PBE+U run on Cr4Mn3AgO12 in Im-3, #204 finished: V/N = 10.4 Å³ per atom
HSEsol run on YSc2Ga2N5 in R3m finished: computed lowest direct bandgap = 2.545 eV
PBE run on Al3GaSe6 in R3, #146 finished: computed E_gap = 0.42 eV
r²SCAN run on Pb2SnTiO6 in P21/c, #14, (001) in-plane biaxial strain of +3%, no out-of-plane cell relaxation finished: computed E_gap = 1.89 eV